Si-O cleavage by aqueous HO2⁻ (O-O bond preserved) in a Si(OSiH3)2(OH)-OH cluster representing SiO2, 3 added explicit waters, c(etchant) = 1 mol/L, along the associative path
functional: ωB97M-V/SMD//B3LYP-D4
remark: this method missed its lab check
Gibbs energy of the reactant complex relative to the separated reactants (25 °C): -17.8 kJ/mol
Gibbs energy of the first transition state relative to the separated reactants (Si-O forms, 25 °C): 28.7 kJ/mol
Gibbs energy of the first intermediate relative to the separated reactants (adduct, 25 °C): 4.0 kJ/mol
Gibbs energy of the second intermediate relative to the separated reactants (adduct, 25 °C): 44.1 kJ/mol
Gibbs energy of the third transition state relative to the separated reactants (Si-O breaks, 25 °C): 48.9 kJ/mol
Gibbs energy of the product complex relative to the separated reactants (25 °C): -3.9 kJ/mol

water attack facilitated by H3PO4(aq) on the SiN_x model cluster Si(OH)3-NHSiF3 with rupture of the Si–N bond, 3 added explicit waters, c(etchant) = 1 mol/L, along the associative path
functional: ωB97M-V/SMD//B3LYP-D4
remark: this method missed its lab check
Gibbs energy of the reactant complex relative to the separated reactants (25 °C): 15.9 kJ/mol
Gibbs energy of the first transition state relative to the separated reactants (Si-O forms and H transfer, 25 °C): 76.1 kJ/mol
Gibbs energy of the first intermediate relative to the separated reactants (adduct, 25 °C): 60.0 kJ/mol
Gibbs energy of the second intermediate relative to the separated reactants (adduct, 25 °C): 46.1 kJ/mol
Gibbs energy of the product complex relative to the separated reactants (25 °C): -3.8 kJ/mol

wet-etch step in which HF in water breaks the Si-O bond of the SiO2 cluster model Si(OH)3-OSi(OH)2F, 3 added explicit waters, c(etchant) = 1 mol/L, along the associative path
functional: PBE0-D3(BJ)/SMD//B3LYP-D4
remark: this method missed its lab check
Gibbs energy of the reactant complex relative to the separated reactants (25 °C): 3.3 kJ/mol
Gibbs energy of the first transition state relative to the separated reactants (Si-F forms and 2 H transfers, 25 °C): 47.1 kJ/mol
Gibbs energy of the first intermediate relative to the separated reactants (adduct, 25 °C): 29.5 kJ/mol
Gibbs energy of the second transition state relative to the separated reactants (H transfer, 25 °C): 34.5 kJ/mol
Gibbs energy of the second intermediate relative to the separated reactants (adduct, 25 °C): 34.6 kJ/mol
Gibbs energy of the third transition state relative to the separated reactants (Si-O breaks, 25 °C): 38.4 kJ/mol

Ge-Si bond breaking by NH2O⁻(aq) in SiGe modeled as a Ge(SiH3)3-SiH3 cluster, 3 additional explicit water molecules, 1 M etchant, direct pathway without adduct formation
functional: ωB97M-V/C-PCM//B3LYP-D4
remark: this method missed its lab check
Gibbs energy of the reactant complex relative to the separated reactants (25 °C): 30.8 kJ/mol
Gibbs energy of the intermediate relative to the separated reactants (with the bond broken and a new group on the center, 25 °C): 113.1 kJ/mol
Gibbs energy of the second transition state relative to the separated reactants (Ge-O forms and H transfer, 25 °C): 132.5 kJ/mol
Gibbs energy of the product complex relative to the separated reactants (25 °C): 51.8 kJ/mol

Si–O bond cleavage in the low-k organosilicate cluster model Si(OSiH3)(CH3)2–OSiH3 by HF2⁻ with NH4⁺ in aqueous solution, 3 additional explicit water molecules, 1 M preassociated etchant, associative pathway
functional: ωB97M-V/SMD//B3LYP-D4
remark: this method missed its lab check
Gibbs energy of the reactant complex relative to the separated reactants (25 °C): 28.8 kJ/mol
Gibbs energy of the first transition state relative to the separated reactants (Si-F forms and H transfer, 25 °C): 77.6 kJ/mol
Gibbs energy of the intermediate relative to the separated reactants (adduct, 25 °C): 65.1 kJ/mol
Gibbs energy of the second transition state relative to the separated reactants (Si-O breaks and 2 H transfers, 25 °C): 75.4 kJ/mol
Gibbs energy of the product complex relative to the separated reactants (25 °C): 32.1 kJ/mol

splitting of the Si–Br bond in Si(SiH3)3–Br (a cluster mimicking Si after halogen-based etching) by molecular water under aqueous conditions, microsolvated by 6 additional waters, in pure water, associative channel
functional: LC-ωPBE-D3(BJ)/SMD//B3LYP-D4
remark: this method missed its lab check
Gibbs energy of the reactant complex relative to the separated reactants (25 °C): 22.0 kJ/mol
Gibbs energy of the intermediate relative to the separated reactants (adduct, 25 °C): 8.0 kJ/mol
Gibbs energy of the second transition state relative to the separated reactants (Si-Br breaks and H transfer, 25 °C): 7.2 kJ/mol
Gibbs energy of the product complex relative to the separated reactants (25 °C): -11.6 kJ/mol

wet-chemical oxidation of silicon by an aqueous NH3/H2O2 mixture as modeled at the Si-Si bond of the SiH(OH)2-SiH3 cluster, +3 explicit H2O, [preassociated etchant] = 1 M, stepwise oxidation
functional: PBE0-D3(BJ)/SMD//B3LYP-D4
remark: this method missed its lab check
Gibbs energy of the reactant complex relative to the separated reactants (25 °C): 13.2 kJ/mol
Gibbs energy of the first transition state relative to the separated reactants (Si-O forms, 25 °C): 42.4 kJ/mol
Gibbs energy of the intermediate relative to the separated reactants (adduct, 25 °C): 31.4 kJ/mol
Gibbs energy of the second transition state relative to the separated reactants (Si-O forms, Si-Si breaks, O-O breaks and 2 H transfers, 25 °C): 36.3 kJ/mol
Gibbs energy of the product complex relative to the separated reactants (25 °C): -515.0 kJ/mol

HF attack on the Ge–F bond of Ge(OH)3-F in aqueous solution, with H3O⁺ present, 3 additional explicit water molecules, 1 M preassociated etchant, associative pathway
functional: LC-ωPBE-D3(BJ)/SMD//B3LYP-D4
remark: this method missed its lab check
Gibbs energy of the reactant complex relative to the separated reactants (25 °C): 26.5 kJ/mol
Gibbs energy of the first transition state relative to the separated reactants (Ge-F forms and H transfer, 25 °C): 41.1 kJ/mol
Gibbs energy of the intermediate relative to the separated reactants (adduct, 25 °C): 15.9 kJ/mol
Gibbs energy of the second transition state relative to the separated reactants (Ge-F breaks and H transfer, 25 °C): 37.8 kJ/mol
Gibbs energy of the product complex relative to the separated reactants (25 °C): 27.9 kJ/mol

wet-chemical Ge-H bond oxidation by aqueous H2O2 in a Ge(SiH3)(OH)2-H cluster representing SiGe, multistep oxidation in 1 M etchant with 3 extra explicit solvent waters
functional: ωB97M-V/SMD//B3LYP-D4
remark: this method missed its lab check
Gibbs energy of the reactant complex relative to the separated reactants (25 °C): 19.7 kJ/mol
Gibbs energy of the intermediate relative to the separated reactants (adduct, 25 °C): 87.2 kJ/mol
Gibbs energy of the second transition state relative to the separated reactants (H-O forms, Ge-H breaks and O-O breaks, 25 °C): 148.6 kJ/mol
Gibbs energy of the product complex relative to the separated reactants (25 °C): -364.3 kJ/mol

aqueous-phase scission of the silicon–tin bond in SiH2(OH)-SnH3 (a molecular model for SiGeSn) by the F⁻ ion, 3 added explicit waters, c(etchant) = 1 mol/L, along the associative path
functional: r²SCAN-D4/SMD//B3LYP-D4
remark: this method missed its lab check
Gibbs energy of the reactant complex relative to the separated reactants (25 °C): 16.2 kJ/mol
Gibbs energy of the first intermediate relative to the separated reactants (adduct, 25 °C): 27.8 kJ/mol
Gibbs energy of the second intermediate relative to the separated reactants (with the bond broken and a new group on the center, 25 °C): -22.7 kJ/mol
Gibbs energy of the third transition state relative to the separated reactants (H transfer, 25 °C): 1.2 kJ/mol
Gibbs energy of the product complex relative to the separated reactants (25 °C): -49.3 kJ/mol

wet-etch step in which H3PO4 in water breaks the Si-O bond of the SiO2 cluster model Si(OH)3-OSiH3, 4 added explicit waters, c(etchant) = 1 mol/L, along the associative path
functional: ωB97M-V/SMD//B3LYP-D4
remark: this method missed its lab check
Gibbs energy of the reactant complex relative to the separated reactants (25 °C): 25.6 kJ/mol
Gibbs energy of the intermediate relative to the separated reactants (adduct, 25 °C): 54.5 kJ/mol
Gibbs energy of the second transition state relative to the separated reactants (Si-O breaks and H transfer, 25 °C): 72.1 kJ/mol
Gibbs energy of the product complex relative to the separated reactants (25 °C): 27.4 kJ/mol

aqueous cleavage of the Si-O bond of Si(OH)F2-OH by two HF, 3 additional explicit water molecules, 1 M preassociated etchant, associative pathway
functional: DLPNO-CCSD(T)/CBS//B3LYP-D4 plus ωB97M-V/SMD solvation
remark: this method missed its lab check
Gibbs energy of the reactant complex relative to the separated reactants (25 °C): 21.0 kJ/mol
Gibbs energy of the first transition state relative to the separated reactants (Si-F forms and 2 H transfers, 25 °C): 49.9 kJ/mol
Gibbs energy of the first intermediate relative to the separated reactants (adduct, 25 °C): 16.5 kJ/mol
Gibbs energy of the second intermediate relative to the separated reactants (adduct, 25 °C): 11.0 kJ/mol
Gibbs energy of the third transition state relative to the separated reactants (Si-O breaks, 25 °C): 28.7 kJ/mol
Gibbs energy of the product complex relative to the separated reactants (25 °C): -13.1 kJ/mol

cleavage of SiH2(NH2)-SiH3 at its Si-Si bond by the HF2⁻ anion in water, as a cluster model for silicon-rich nitride, 3 added explicit waters, c(etchant) = 1 mol/L, along the associative path
functional: r²SCAN-D4/SMD//B3LYP-D4
remark: this method missed its lab check
Gibbs energy of the reactant complex relative to the separated reactants (25 °C): 24.1 kJ/mol
Gibbs energy of the first transition state relative to the separated reactants (Si-F forms, 25 °C): 35.3 kJ/mol
Gibbs energy of the first intermediate relative to the separated reactants (adduct, 25 °C): -20.1 kJ/mol
Gibbs energy of the second transition state relative to the separated reactants (Si-F forms, 25 °C): 6.1 kJ/mol
Gibbs energy of the second intermediate relative to the separated reactants (adduct, 25 °C): -19.6 kJ/mol
Gibbs energy of the third transition state relative to the separated reactants (Si-Si breaks, 25 °C): 10.9 kJ/mol

SiH(GeH3)(OH)–GeH3 + H2O (aqueous Si–Ge cleavage assisted by NH3, SiGe cluster model), 3 added explicit waters, c(etchant) = 1 mol/L, along the associative path
functional: r²SCAN-D4/SMD//B3LYP-D4
remark: this method missed its lab check
Gibbs energy of the reactant complex relative to the separated reactants (25 °C): 3.6 kJ/mol
Gibbs energy of the first transition state relative to the separated reactants (Si-O forms and H transfer, 25 °C): 38.7 kJ/mol
Gibbs energy of the first intermediate relative to the separated reactants (adduct, 25 °C): 32.5 kJ/mol
Gibbs energy of the second intermediate relative to the separated reactants (with the bond broken and a new group on the center, 25 °C): 6.5 kJ/mol
Gibbs energy of the third transition state relative to the separated reactants (H transfer, 25 °C): 9.8 kJ/mol
Gibbs energy of the product complex relative to the separated reactants (25 °C): -68.7 kJ/mol

aqueous oxidation of the Si-Si bond of Si(OH)-Si at a corner of a ten-atom cage cut from silicon and capped with H, as on a (111) face (a cluster model of silicon) by H2O2 with F⁻, +3 explicit H2O, [preassociated etchant] = 1 M, stepwise oxidation
functional: PBE0-D3(BJ)/SMD//B3LYP-D4
remark: this method missed its lab check
Gibbs energy of the reactant complex relative to the separated reactants (25 °C): 4.1 kJ/mol
Gibbs energy of the intermediate relative to the separated reactants (adduct, 25 °C): 57.2 kJ/mol
Gibbs energy of the second transition state relative to the separated reactants (Si-O forms, Si-Si breaks, O-O breaks and H transfer, 25 °C): 63.1 kJ/mol
Gibbs energy of the product complex relative to the separated reactants (25 °C): -465.5 kJ/mol

hydrolysis of the Mo–O bond in the MoO3 cluster model MoO2(OH)-OMoO2OH by H2O in aqueous solution, +3 explicit H2O, pure H2O, hydrolysis
functional: r²SCAN-D4/SMD//B3LYP-D4
remark: this method missed its lab check; includes the metal's uptake of water; the metal may hold too few waters; forms with a further bridge, which can be much lower, were left out
Gibbs energy of the reactant complex relative to the separated reactants (25 °C): -18.5 kJ/mol
Gibbs energy of the product complex relative to the separated reactants (25 °C): 6.0 kJ/mol

the aqueous cleavage of the Si-O bond of Si(OH)3-OGe(OH)3 (a cluster model of SiGe's oxide) by HO2⁻ (keeping its O-O bond), 3 further explicit waters, etchant at 1 mol/L, associative path
functional: ωB97M-V/SMD//B3LYP-D4
remark: this method missed its lab check
Gibbs energy of the reactant complex relative to the separated reactants (25 °C): -18.4 kJ/mol
Gibbs energy of the first transition state relative to the separated reactants (Si-O forms, 25 °C): 14.2 kJ/mol
Gibbs energy of the intermediate relative to the separated reactants (adduct, 25 °C): -0.2 kJ/mol
Gibbs energy of the second transition state relative to the separated reactants (Si-O breaks, 25 °C): 36.4 kJ/mol
Gibbs energy of the product complex relative to the separated reactants (25 °C): -5.2 kJ/mol

rupture of the Ti–N bond of Ti(OH)3-NHTi(OH)3 (a molecular model of the oxidised surface of titanium nitride) by the HF2⁻ anion in water, extra explicit waters: 3, etchant: 1 M, path: new group binds to the metal first
functional: r²SCAN-D4/SMD//B3LYP-D4
remark: this method missed its lab check; includes the metal's uptake of water; the metal may hold too few waters; forms with a further bridge, which can be much lower, were left out
Gibbs energy of the reactant complex relative to the separated reactants (25 °C): -28.5 kJ/mol
Gibbs energy of the first transition state relative to the separated reactants (Ti-F forms, 25 °C): -27.1 kJ/mol
Gibbs energy of the first intermediate relative to the separated reactants (with the bond whole and a new group other than water on the metal, 25 °C): -58.3 kJ/mol
Gibbs energy of the second transition state relative to the separated reactants (Ti-F forms, 25 °C): -49.6 kJ/mol
Gibbs energy of the third transition state relative to the separated reactants (Ti-N breaks, 25 °C): -77.0 kJ/mol

aqueous-phase scission of the silicon–germanium bond in Si(GeH3)(OH)2-GeH3 (a molecular model for SiGe) by the F⁻ ion, 1 M etchant, no further explicit water, associative path
functional: r²SCAN-D4/SMD//B3LYP-D4
remark: this method missed its lab check; with so few waters the separated reactants lie too high, so the etchant seems too reactive
Gibbs energy of the reactant complex relative to the separated reactants (25 °C): -51.5 kJ/mol
Gibbs energy of the first transition state relative to the separated reactants (Si-F forms, 25 °C): -27.7 kJ/mol
Gibbs energy of the first intermediate relative to the separated reactants (adduct, 25 °C): -66.2 kJ/mol
Gibbs energy of the second intermediate relative to the separated reactants (with the bond broken and a new group on the center, 25 °C): -83.2 kJ/mol
Gibbs energy of the third transition state relative to the separated reactants (H transfer, 25 °C): -78.9 kJ/mol
Gibbs energy of the product complex relative to the separated reactants (25 °C): -132.6 kJ/mol

HF-mediated splitting of the Ge–O bond in the GeF3-OSi(OH)3 cluster model of germanium silicate in aqueous media, 3 added explicit waters, c(etchant) = 1 mol/L, along the associative path
functional: PBE0-D3(BJ)/SMD//B3LYP-D4
remark: this method missed its lab check
Gibbs energy of the reactant complex relative to the separated reactants (25 °C): 14.6 kJ/mol
Gibbs energy of the first intermediate relative to the separated reactants (adduct, 25 °C): -9.2 kJ/mol
Gibbs energy of the second transition state relative to the separated reactants (Ge-F forms and H transfer, 25 °C): -1.0 kJ/mol
Gibbs energy of the second intermediate relative to the separated reactants (adduct, 25 °C): -37.6 kJ/mol
Gibbs energy of the third intermediate relative to the separated reactants (adduct, 25 °C): -44.5 kJ/mol
Gibbs energy of the fourth transition state relative to the separated reactants (Ge-O breaks and H transfer, 25 °C): -5.7 kJ/mol

hydrolysis of the Ge–Se bond in the GeSe cluster model GeH2(OH)-SeGeH3 by H2O in aqueous solution, +3 explicit H2O, pure H2O, direct, no adduct
functional: PBE0-D3(BJ)/SMD//B3LYP-D4
remark: this method missed its lab check
Gibbs energy of the reactant complex relative to the separated reactants (25 °C): 9.4 kJ/mol
Gibbs energy of the transition state relative to the separated reactants (Ge-O forms, Ge-Se breaks and H transfer, 25 °C): 67.8 kJ/mol
Gibbs energy of the product complex relative to the separated reactants (25 °C): 50.9 kJ/mol

aqueous reaction Zn(OH)(H2O)2-OZn(OH)(H2O)2 + H2SO4 (Zn-O scission, cluster model of In, Ga, Zn or Sn oxide, e.g. IGZO, ITO), 1 M pre-complexed etchant, +3 explicit H2O, new metal-ligand bond forms first
functional: ωB97M-V/C-PCM//B3LYP-D4
remark: this method missed its lab check; includes the metal's uptake of water; the metal may hold too few waters; forms with a further bridge, which can be much lower, were left out
Gibbs energy of the reactant complex relative to the separated reactants (25 °C): -136.3 kJ/mol
Gibbs energy of the first transition state relative to the separated reactants (Zn-O forms, 25 °C): -132.6 kJ/mol
Gibbs energy of the second transition state relative to the separated reactants (Zn-O breaks, 25 °C): -115.7 kJ/mol
Gibbs energy of the product complex relative to the separated reactants (25 °C): -124.3 kJ/mol

wet-etch step in which HF in water breaks the Si-O bond of the SiGe cluster model SiH2(GeH3)-OH, 3 added explicit waters, c(etchant) = 1 mol/L, along the associative path
functional: DLPNO-CCSD(T)/CBS//B3LYP-D4 plus ωB97M-V/SMD solvation
remark: this method missed its lab check
Gibbs energy of the reactant complex relative to the separated reactants (25 °C): 24.9 kJ/mol
Gibbs energy of the first intermediate relative to the separated reactants (adduct, 25 °C): 71.2 kJ/mol
Gibbs energy of the second intermediate relative to the separated reactants (adduct, 25 °C): 11.6 kJ/mol
Gibbs energy of the product complex relative to the separated reactants (25 °C): 11.8 kJ/mol

wet-etch step in which H3PO4 in water breaks the W-O bond of the WO3 cluster model WO2(OH)-OWO2OH, extra explicit waters: 2, etchant: 1 M, path: new group binds to the metal first
functional: r²SCAN-D4/SMD//B3LYP-D4
remark: this method missed its lab check; includes the metal's uptake of water; the metal may hold too few waters; forms with a further bridge, which can be much lower, were left out
Gibbs energy of the reactant complex relative to the separated reactants (25 °C): -35.4 kJ/mol
Gibbs energy of the first transition state relative to the separated reactants (W-O forms, 25 °C): -33.2 kJ/mol
Gibbs energy of the intermediate relative to the separated reactants (with the bond whole and a new group other than water on the metal, 25 °C): -41.8 kJ/mol
Gibbs energy of the second transition state relative to the separated reactants (W-O breaks, 25 °C): -9.3 kJ/mol
Gibbs energy of the product complex relative to the separated reactants (25 °C): -23.8 kJ/mol